{"formula": "CoPt3Cu5", "sg": "Fmm2", "xc": "PBEsol", "net magnetic moment [μB per atom]": 0.3}
{"formula": "Ni5Au", "sg": "Cmmm", "xc": "r2SCAN", "remark": "doubtful", "bulk modulus [GPa]": 194}
{"formula": "AgCu8Se6", "sg": "R-3", "case": "neutral Cu monovacancy (V_Cu) (7-fold site), 30-atom cell", "xc": "PBEsol", "density of states within about 0.4 eV of the Fermi level [states/eV per atom]": 0.537}
{"formula": "SnPb5O8", "sg": "P-1", "xc": "r2SCAN+rVV10", "remark": "doubtful", "hole mass (harmonic mean over directions) [m_e]": 1.900}
{"formula": "KTiF2Cl2", "sg": "P4/mmm", "case": "Na replacing K (Na_K), 1 in 4", "xc": "HSE06", "density of states within about 0.4 eV of the Fermi level [states/eV per atom]": 0.000, "net spin moment of the cell [μB]": 4, "largest spin moment on one atom [μB]": 0.777}
{"formula": "WP2", "sg": "C2/m", "case": "(110) surface, 8.7 Å film", "xc": "r2SCAN+SOC", "density of states within about 0.2 eV of the Fermi level [states/eV per atom]": 0.438}
{"formula": "Zr3PtCu2Al3 (10-10)", "sg": "P-62m", "case": "17.0 Å film", "xc": "HSE06", "theoretical band gap [eV]": 0.0}
{"formula": "CaZnGe", "sg": "P6_3/mmc", "xc": "HSE06", "theoretical band gap [eV]": 0.0}
{"formula": "Ge4Si3", "sg": "I-4m2", "case": "neutral Si monovacancy (V_Si) (site 3 of 3), 28-atom cell, Si-rich", "xc": "PET-OMAD-S (machine-learned potential)", "formation energy [eV]": 2.5}
{"formula": "Ag9ZnIn2", "sg": "P4/mmm", "case": "neutral In-on-Ag antisite (site 3 of 4), 24-atom cell", "xc": "r2SCAN", "density of states within about 0.4 eV of the Fermi level [states/eV per atom]": 0.264}
{"formula": "disilicon carbide (100)", "sg": "I-4m2", "case": "4.9 Å film", "xc": "r2SCAN+rVV10", "density of states within about 0.2 eV of the Fermi level [states/eV per atom]": 0.272}
{"formula": "Mg3AuZn8", "sg": "Cm", "case": "neutral Mg vacancy (next to 3 Au, 1 Mg and 12 Zn), 36-atom cell", "xc": "r2SCAN", "density of states within about 0.4 eV of the Fermi level [states/eV per atom]": 0.237}
{"formula": "ordered LaGa0.5Al2.5", "sg": "Amm2", "case": "Pb replacing Ga (Pb_Ga), 1 in 4", "xc": "PBEsol", "remark": "doubtful", "substitution energy [eV]": 0.6}
{"formula": "InGa2B2Sb5", "sg": "Cm", "case": "neutral Sb-on-B antisite (site 2 of 2), 30-atom cell", "xc": "PBEsol", "mean outward shift of the defect site's first shell of neighbours [Å]": 0.318, "largest shift of a host atom [Å]": 0.546}
{"formula": "Sc4Pd2AgIn", "sg": "R-3m", "case": "neutral Sc-on-In antisite, 32-atom cell, from the pure elements", "xc": "PET-OMat-S (machine-learned potential)", "formation energy [eV]": 1.5}
{"formula": "BaIn2Ga", "sg": "Amm2", "case": "(010) surface, 7.6 Å film", "xc": "HSEsol", "density of states within about 0.2 eV of the Fermi level [states/eV per atom]": 0.525}
{"formula": "YPd6Zn5", "sg": "Cmmm", "case": "(010) surface, 18.5 Å film", "xc": "HSE06", "density of states within about 0.2 eV of the Fermi level [states/eV per atom]": 0.326}
{"formula": "Li2TiN2 (11-20)", "sg": "P-3m1", "case": "6.1 Å film", "xc": "HSE06", "ionization potential [eV]": 4.3}
{"formula": "BeHg5Te6", "sg": "Cm", "case": "(010) surface, 20.2 Å film", "xc": "SCAN", "remark": "doubtful: it includes the strain energy of another functional's geometry", "surface energy [J/m²]": 0.1}
{"formula": "GaAlP2", "sg": "P21/m", "case": "(001) surface, 12.9 Å film", "xc": "r2SCAN", "electron affinity [eV]": 3.8}
{"formula": "CaAlF6", "sg": "Fm-3m", "xc": "PBEsol", "remark": "without LO-TO splitting", "highest zone-center phonon frequency [cm⁻¹]": 593}
{"formula": "Y2NiIn", "sg": "P4/mmm", "case": "(110) surface, 12.0 Å film", "xc": "PBEsol", "density of states within about 0.2 eV of the Fermi level [states/eV per atom]": 0.697}
{"formula": "PdZn3", "sg": "C2/m", "case": "neutral Zn monovacancy (V_Zn) (site 3 of 3), 32-atom cell", "xc": "r2SCAN+rVV10", "density of states within about 0.4 eV of the Fermi level [states/eV per atom]": 0.294}
{"formula": "HfMo3Se2Te6", "sg": "P3m1", "case": "Sb replacing Te (Sb_Te) (site 6 of 6), 1 in 24", "xc": "r2SCAN+rVV10", "substitution energy [eV]": 1.0}